When SrZn2AlGe (Imm2) is calculated with r2SCAN, the colour CIELAB (L*) is 77, the colour CIELAB (a*) is -2, the colour CIELAB (b*) is -7 and the colour CIELAB (C*) is 7.
When YGaSi (Imma) is calculated with r2SCAN, the colour CIELAB (L*) is 78, the colour CIELAB (a*) is -1, the colour CIELAB (b*) is 1 and the colour CIELAB (C*) is 2.
When LaMg9Rh3 (C2/m) is calculated with r2SCAN, the colour CIELAB (L*) is 81, the colour CIELAB (a*) is 2, the colour CIELAB (b*) is 1 and the colour CIELAB (C*) is 2.
When Ta3Nb4Ni6 (R-3m) is calculated with r2SCAN, the colour CIELAB (L*) is 81, the colour CIELAB (a*) is 0.00, the colour CIELAB (b*) is 0.00 and the colour CIELAB (C*) is 0.00.